Crystal  Symmetry  System  Functional  Remark  Result
a 5-atom Sn cluster on bare GaAs(110)  -  unreacted with the surface  rev-vdW-DF2  the same calculation in r2SCAN+rVV10 missed its lab check; the flat form isn't level  energy of the non-flat (heaped or upright) geometry referenced to the flat-lying geometry 0.25 eV
amorphous In-Ga oxide (In:Ga = 1:2)  -  O atom (bonded to 1 In and 2 Ga; 2.86 Å from the defect) at an O vacancy holding one H (charge +1; as H on metal; the missing O was bonded to 3 Ga; nearest metals Ga at 1.7 Å, Ga at 1.9 Å, Ga at 2.2 Å, In at 3.2 Å and Ga at 3.7 Å)  r2SCAN  such values missed their lab check; a learned potential made the glass; includes a lasting rearrangement of the glass  nuclear quadrupole coupling constant C_Q of ¹⁷O 4.64 MHz; η_Q 0.60
reaction of H₃PO₄ with Hf(OH)₃(OHfF₂(OH)) in aqueous solution to form P(O)(OH)₂(OHfF₂(OH)) and Hf(OH)₄  -  undissociated molecules at 1 mol/L in pure water, no explicit solvent  LC-ωPBE-D3(BJ)/SMD//B3LYP-D4  checked against only a few measurements  Gibbs free energy change for the reaction at 25 °C -15.2 kJ mol⁻¹
hexagonal La2O3  P-3m1  Sr on La's site next to a vacancy of O, charge 0, spin 1/2, on the O site with 6 La at a mean 2.73 Å, about Cs symmetry, nucleus: O with 4 La at 2.30 to 2.45 Å, 2.3 Å from the atom with the most spin  HSE06  -  l = 1 component of the spin population in the atom's PAW sphere 0.003 electrons
amorphous SiO₂ with 4.1×10¹⁴ F atoms/cm²  -  etch step (*O)SiF3 + F(g) → *O• + SiF4(g) (F• breaking the last Si-O back bond, from the Si side; once the site has reacted with 2 HF), at a site where one Si atom starts bonded to F at 1.56, F at 1.57, F at 1.57, O at 1.60 Å, 1.45 nm² cell  rev-vdW-DF2//r²SCAN+rVV10  r2SCAN+rVV10 missed its lab check on barriers; no saddle was found; one patch of a glass that a learned potential made; one site of one small amorphous model; semilocal DFT tends to lower or remove radicals' barriers; the surface is metastable, as it has a lower form  overall barrier including desorption (largest rise from any state to a later one) 0.37 eV
attack of OH⁻ on SiF₃-OZr(OH)₃ (a cluster representing zirconium silicate) that breaks the Si–O bond in water  -  3 further explicit waters, etchant at 1 mol/L, associative path  ωB97M-V/SMD//B3LYP-D4  this method missed its lab check; includes the metal's uptake of water; the metal may hold too few waters; forms with a further bridge, which can be much lower, were left out  electronic complexation energy (reactant complex minus separated reactants) -162.2 kJ mol⁻¹; ΔE_el(separated reactants → TS1, Si–O formation + H transfer) -144.7 kJ mol⁻¹; electronic energy of INT1 (adduct) relative to the isolated reactants -188.9 kJ mol⁻¹; electronic energy of TS2 (2 H transfers) relative to the separated reactants -135.5 kJ mol⁻¹; ΔE_el(separated reactants → adduct IM2) -173.3 kJ mol⁻¹; electronic energy of the third transition state relative to the separated reactants, Si-O forms and H transfer -146.9 kJ mol⁻¹
O(2×2)/Ru(0001) surface with hcp-site O at 1/4 ML coverage  -  surface Ru atom (bonded to 9 Ru, and to Cl of the adsorbate; 1.2 Å below the adsorbate-free surface's top heavy atom; one of 2 alike) beside intact adsorbed WCl5, coverage 0.99 per nm²  RPBE ΔSCF on r²SCAN+rVV10 geometries  its lab check passed, but had no case like this  Ru 3d5/2 binding energy (referenced to the Fermi level, calibrated to one measured line) 279.69 eV; Ru 3d5/2 core-level shift with respect to the substrate line -0.30 eV
monoclinic ZrO2  P21/c  Ni on Zr's site, charge +2, spin 1, about C1 symmetry, nucleus: O with 3 Zr at 2.15 to 2.23 Å, 2.57 Å from the atom with the most spin  HSE06  a lower, rearranged state exists  isotropic hyperfine interaction with the oxygen-17 nucleus -25.2 MHz; electron–nuclear dipolar coupling constant T for ¹⁷O (A∥ = A_iso + 2T) -61.2 MHz; nuclear quadrupole coupling constant of ¹⁷O -13.1 MHz; quadrupolar asymmetry parameter η_Q 0.03; atomic spin population (Voronoi partitioning) 0.793 electrons; spin-up minus spin-down s occupation in the atom's PAW sphere 0.012 electrons
zinc-blende indium(III) antimonide  No. 216  calcium-for-indium substitution (CaIn)  r²SCAN+rVV10  -  Bader charge on Ca for defect charge state q = 0 1.40 e; Bader charge on Ca for defect charge state q = -1 1.38 e
the reaction Al(CH3)2Cl* → Al(CH3)Cl* + CH3* on Al/Co-terminated CoAl(110) precovered with 6.6 CO per nm²  -  0.91 nm² cell  RPBE//rev-vdW-DF2  the saddle has no imaginary mode on a rigid slab; the layer rearranges into a higher form than its reference, and a lower one may exist; the reactant is unbound in this method, so this means little  activation barrier relative to the adsorbed reactant 0.87 eV
Al on Si's site near the interface of SiO2 on the polar faces of Al0.25Ga0.75N  -  1.9 Å into the amorphous SiO2 from interface 2, the N face, (000-1), of Al0.25Ga0.75N against SiO2, at a site bonded to 1 N + 3 O  HSE06  one site in one model  spin-only total magnetic moment of the supercell, charge state 0 1 μB; minimum bond length at the Al atom (Al–O bond), charge state 0 1.688 Å; IAO charge of the Al atom, charge state 0 1.35 e; largest Hirshfeld atomic magnetic moment, on N, in charge state 0 0.70 μB
CH₃NH(ads) → CH₃(ads) + NH(ads) on Al/Cu-terminated θ CuAl₂(101)  -  -  rev-vdW-DF2  this method missed its lab check  activation barrier relative to the adsorbed reactant 2.05 eV
the gas-phase dissociative ionization e⁻ + Ge(Me-amd)2 → Ge(Me-amd) + Me-amd⁺ (rearranged) + 2 e⁻  -  Me-amd: N,N'-dimethylacetamidinato  ωB97M-V//ωB97X-D3(BJ)  not checked against measurements  reaction threshold energy from thermochemistry at 0 K 11.25 eV
a Si dangling bond (backed by three N) with B in place of the Si near the interface of Si3N4 on the polar faces of Al0.25Ga0.75N  -  1.0 Å into the amorphous Si3N4 from interface 2, the N face, (000-1), of Al0.25Ga0.75N against Si3N4  HISS  one site in one model; shallow levels aren't counted  charge state with the lowest formation energy at every Fermi level in the Al₀.₂₅Ga₀.₇₅N gap 0.00 e
clean RuAl(110) surface  -  ordered monolayer of the carboxylic acid C3H6O2 (R-COOH → RCOO* + ½ H2, R = ethyl), 3.19 molecules per nm², 2 per cell  optB88-vdW on rev-vdW-DF2 geometries  not checked against measurements; r2SCAN+rVV10's magnetism here may be an artefact; noisy by about 0.05 eV  surface work function prior to functionalisation 4.92 eV
gaseous MoCl4(NCMe)  -  name: (acetonitrile)tetrachloromolybdenum  G0W0@ωB97X-D3(BJ)//ωB97X-D3(BJ)  not checked against measurements  binding energy of occupied level 13 counted down from the HOMO, degenerate levels counted once 13.4 eV; binding energy of occupied level 14 counted down from the HOMO, degenerate levels counted once 14.3 eV; binding energy of occupied level 15 counted down from the HOMO, degenerate levels counted once 16.6 eV; binding energy of occupied level 16 counted down from the HOMO, degenerate levels counted once 17.4 eV; binding energy of occupied level 17 counted down from the HOMO, degenerate levels counted once 18.8 eV; binding energy of occupied level 18 counted down from the HOMO, degenerate levels counted once 23.7 eV
amorphous multicomponent oxide with In, Ga and Zn cations in a mole ratio of 10:1:1  -  O atom (neighbours In at 2.01 Å (which has 6 O), In at 2.10 Å (6 O), In at 2.11 Å (6 O)), defect-free, quenched sample 7, 1 eV broadening, energy scale calibrated to ZnO's measured peak  LAK with a full core hole on r²SCAN geometries  not checked against measurements; a learned potential made the glass  σ_peak (O K-edge absorption, 1st of 5 peaks) 0.80 Mb; O K-edge XANES peak height (absolute cross section, 2nd of 5 peaks) 0.77 Mb; oxygen K-edge X-ray absorption cross section at peak 3 of 5 0.60 Mb; absolute height of the 4th of 5 oxygen K-edge XAS peaks 0.46 Mb; absolute height of the 5th of 5 oxygen K-edge XAS peaks 0.47 Mb
C on Si's site near the interface of Al2O3 on 4H-SiC(0001)  -  5.9 Å into the 4H-SiC from interface 1, the Si face, (0001), of 4H-SiC against Al2O3, at a site bonded to 4 C, Fermi level at the VBM of 4H-SiC, against graphite and Si  HISS  one site in one model; not checked against measurements  formation energy of the defect with charge q = 0 4.17 eV
SiH₂CH₃ on Co/Si-terminated CoSi(100) with 8.5 preadsorbed Cl atoms/nm²  -  1.17 nm² cell  rev-vdW-DF2  the surface itself rearranges; the layer rearranges into a higher form than its reference, and a lower one may exist  shortest Si–Co bond length between adsorbate and surface 2.31 Å; shortest silicon-silicon bond from adsorbate to surface 2.77 Å; shortest H–Co bond length between adsorbate and surface 1.57 Å; longest carbon-hydrogen bond length in the adsorbate 1.10 Å; intra-adsorbate C–Si bond length 1.89 Å; longest silicon-hydrogen bond length in the adsorbate 1.70 Å
the aqueous cleavage of the Si-H bond of SiF3-H by HF2⁻ with NH4⁺  -  3 further explicit waters, etchant at 1 mol/L, its parts already together, associative path  r²SCAN-D4/SMD//B3LYP-D4  this method missed its lab check; the change with temperature is unreliable; rough, as its top isn't a saddle  log10 k (Eyring, per bond, k in s⁻¹, 80 °C, 1 M preassociated etchant) 7.2
an O vacancy near the interface of HfO2 on Ge(001)  -  0.2 Å into the amorphous HfO2 from interface 2, the lower (001) face of Ge against HfO2, at a site bonded to 2 Ge + 1 Hf  TASK  one site in one model; includes a wider rearrangement of the stack; the carrier is trapped on other atoms nearby; a lower structure may be missing; the same calculation in HSE06 missed its lab check  spacing of the (q/q−1) and (q+1/q) charge transition levels, U_eff = ε(q/q−1) − ε(q+1/q), at q = +1 -1.41 eV
single H atom inserted into amorphous Ti₄₇N₃₃O₂₀  -  mean over cells, most stable site half filled in equilibrium with ideal H2 gas  RPBE on rescaled r²SCAN geometries  not checked against measurements; a learned potential made the glass  log₁₀(p/bar) of the gas at 25 °C -2.8; log₁₀(p/bar) of the gas at 100 °C -0.9; log₁₀(p/bar) of the gas at 400 °C 2.6
gallium zinc oxide (amorphous, 1 Ga per 5 Zn)  -  Zn atom (neighbours O at 1.90, 1.92, 2.00 and 2.19 Å; nearest metal Ga at 3.06 Å; 2.63 Å from the defect) at interstitial H (charge +1; as a hydroxyl; nearest metals Zn at 2.4 Å, Ga at 2.5 Å, Zn at 2.6 Å, Ga at 2.6 Å and Zn at 2.8 Å)  r2SCAN  not checked against measurements; a learned potential made the glass; without the cell's charged background, about 0.2 eV higher per unit of positive charge; with the core hole its sign may differ  initial-state ΔBE(Zn 1s) vs. the Zn mean in the defect-free film 0.40 eV; defect-induced initial-state shift in the Zn 1s binding energy of the same atom 0.57 eV
monoclinic gallia  -  carbon–vacancy defect pair (CO–VO), charge -1, spin 1/2, on the O site with 3 Ga at a mean 1.91 Å and the O site with 4 Ga at a mean 2.01 Å, about Cs symmetry, nucleus: O with 3 Ga at 1.89 to 1.93 Å, 7.4 Å from the atom with the most spin  HSE06  this charge is never the stable one  isotropic hyperfine interaction with the oxygen-17 nucleus -3.52 MHz; electron–nuclear dipolar coupling constant T for ¹⁷O (A∥ = A_iso + 2T) -0.61 MHz; nuclear quadrupole coupling constant of ¹⁷O 5.48 MHz; quadrupolar asymmetry parameter η_Q 0.24; atomic spin population (Voronoi partitioning) 0.004 electrons; l = 1 component of the spin population in the atom's PAW sphere 0.003 electrons
2H-molybdenum(IV) sulfide  -  oxygen–titanium defect pair (OS–TiMo), 2H polytype, at the measured lattice, charge 0, Cs symmetry, local vibrational mode: the highest of 4  PBEsol  -  mode frequency (harmonic) 549 1/cm
the gas-phase protolysis HfHCl3 + H2 → HfH2Cl2 + HCl  -  -  PBE0-D3(BJ)//ωB97X-D3(BJ)  the same calculation in ωB97M-V missed its lab check on transition metals' reaction enthalpies  reaction enthalpy ΔH_r (298 K) 198.4 kJ mol⁻¹
initially bare Rh(100), after adsorbing 7.0 Cl per nm²  -  1.15 nm² cell  rev-vdW-DF2//r²SCAN+rVV10  r2SCAN+rVV10 missed its lab check on level shifts; r2SCAN+rVV10's magnetism here may be an artefact  Φ 4.89 eV; shift in work function (ΔΦ) caused by the surface modification -0.48 eV
2-atom Pd cluster on clean Ge(100), p(2×2) asymmetric-dimer reconstruction  -  lowest form found, including any reaction with the surface  HSE06+D3(BJ)//r²SCAN+rVV10  the same calculation in r2SCAN+rVV10 missed its lab check; an atom lies within the surface; the lowest form lies wholly beneath the top layer; it reacts with the surface, and a lower structure may well be missing  binding energy per atom relative to isolated adatoms (positive = bound) -0.05 eV; cluster binding energy per atom with respect to atoms in vacuum (> 0 if bound) 3.76 eV
orthorhombic hafnium dioxide  No. 29  nitrogen–scandium defect pair (NO–ScHf), charge +1, spin 1/2, on the O site with 3 Hf at a mean 2.10 Å, about C1 symmetry, nucleus: Sc with 6 O at 1.99 to 2.27 Å and 1 N at 2.08 Å, part of the defect, 2.08 Å from the atom with the most spin  PBEsol on HSE06 geometries  not checked against measurements; the electron may be partly the host's own  ⁴⁵Sc quadrupolar coupling constant C_Q 24.6 MHz
the reaction AlClI3* → AlI3* + Cl* on Al-terminated NiAl(100)  -  -  harmonic transition-state theory on rev-vdW-DF2  this method missed its lab check on barriers; an adsorbate has partly split  log₁₀ of the forward rate constant k_f (s⁻¹) at 200 °C 10.5; log₁₀ of the forward rate constant k_f (s⁻¹) at 300 °C 10.9; log₁₀ of the forward rate constant k_f (s⁻¹) at 400 °C 11.1
adsorbed Ni(CH₂CHCH₂)₂ on the Ni-terminated δ-phase Ni₂Si(100) slab (lattice parameters b < a < c) with a preadsorbed H coverage of 7.6 nm⁻²  -  1.05 nm² cell  r²SCAN+rVV10//rev-vdW-DF2  the same calculation in rev-vdW-DF2 missed its lab check on clean surfaces; it binds differently on the clean surface  change in adsorption energy relative to the clean surface (positive = weaker binding) 0.76 eV
Mo(PF₃)₆ adsorbed on Mo(110) with an I precoverage of 3.4 nm⁻²  -  1.75 nm² cell  RPBE//rev-vdW-DF2  the same calculation in rev-vdW-DF2 missed its lab check on clean surfaces; a ligand is bound by another atom than usual; it binds differently on the clean surface  change in adsorption energy relative to the clean surface (positive = weaker binding) 0.34 eV